BiSb3Te6(100) surface (space group No. 44), thickness t = 8.7 Å / r2SCAN (remark: doubtful) / electronic density of states near the Fermi level (within about 0.2 eV): 0.305 states/eV per atom
Cu-In compound CuIn (space group No. 12), Ge_In center (next to 6 Cu and 6 In), 1/15 substitution / PBEsol / ΔE_sub: 0.25 eV